Simulation summary

B3LYP-D4/C-PCM with no outer waters gives the In(C$_{3}$H$_{2}$O$_{4}$)$_{3}$³⁻ ion in water solution (octahedral, singlet, ligand bound by 6 carboxyl O; ligand, in any protonation state: malonate) a zero-point vibrational energy (ZPVE) of 426.2 kJ mol⁻¹ and a CN_In of 6.
B3LYP-D4/C-PCM with no outer waters gives [WO$_{2}$(C$_{3}$H$_{2}$O$_{4}$)$_{2}$]²⁻(aq) (distorted octahedral, singlet, ligand bound by 4 carboxyl O; ligand, in any protonation state: malonate) a zero-point vibrational energy (ZPVE) of 302.4 kJ mol⁻¹ and a CN_W of 6.